First-principles data

We ran rev-vdW-DF2 on a bilayer heterojunction with a PtS2 top layer and a polar CuBiP2S6 bottom layer (√3×√3 overlayer rotated by 30° on a 1×1 polar layer strained to match it, the polar layer's out-of-plane polarization pointing away from PtS2, which sits on the face lacking Cu) (remark: not checked against measurements) and found that its spacing of the atomic planes bounding the van der Waals gap is 2.990 angstrom and its electrostatic potential difference (top vacuum minus bottom vacuum) is -0.479 V.
We ran r2SCAN on the V_C–S complex in TaC (space group Fm-3m) (S adjacent to 6 Ta and 12 C) and found that its ħω_min of the three S normal modes (frozen host) is 48 meV, its second-lowest of the three local vibrational mode energies of S (host atoms fixed) is 48 meV and its vibrational quantum hν of S in a rigid host (stiffest of three modes) is 48 meV.
We ran G0W0@ωB97X-D3(BJ)//ωB97X-D3(BJ) on gaseous CoCl2(PMe3) (name: dichloro(trimethylphosphine)cobalt) (remark: not checked against measurements) and found that its electron binding energy of occupied level 13, numbered downward from the highest with degenerate levels taken together is 11.5 eV, its electron binding energy of occupied level 14, numbered downward from the highest with degenerate levels taken together is 11.8 eV, its electron binding energy of occupied level 15, numbered downward from the highest with degenerate levels taken together is 12.6 eV, its electron binding energy of occupied level 16, numbered downward from the highest with degenerate levels taken together is 12.7 eV, its electron binding energy of occupied level 17, numbered downward from the highest with degenerate levels taken together is 12.8 eV and its electron binding energy of occupied level 18, numbered downward from the highest with degenerate levels taken together is 13.0 eV.
When substitutional Pt on the Si site at the 90° Shockley partial dislocation in Si (space group Fd-3m) (Burgers vector 1/6⟨112⟩, line along ⟨110⟩, glide plane (111), core structure: glide set, with the single-period reconstruction, one defect per 15.4 Å of line) is calculated with r2SCAN, the dNN(Pt) at the dislocation core, q = 0 is 2.31 angstrom, the Löwdin charge on Pt at the dislocation core in charge state 0 is 0.37 e, the separation between the most favourable binding site and the centre of the dislocation core in charge state 0 is 0.9 angstrom and the excess Voronoi volume, in the undecorated dislocation core, of the lowest-energy site for defect charge 0 is 0.0 %.